First-principles data

| Formula | Space group | Case | Theory | Computed least direct gap [eV] |
|---|---|---|---|---|
| BiCuOSe | P4/nmm, No. 129 | - | PBE+D3 | 0.51 |
| ClMoNa3O4 | P4/nmm, No. 129 | geometry optimized with r2SCAN | HLE17 | 4.38 |